compound, system, theory, remark, lower principal strain of the electrode to fit the film (positive if tensile) [%], higher principal strain of the electrode to fit the film (positive if tensile) [%]
slab of Pca2_1 Hf0.5Zr0.5O2(111) in contact on both sides with the (111) surface of short-circuited rhodium electrodes, "8 cation planes thick, ordered alloy, fcc Rh strained to fit the film, abrupt single-domain model, polarization counted from cubic fluorite", r²SCAN+rVV10, not checked against measurements, 0.5, 3.2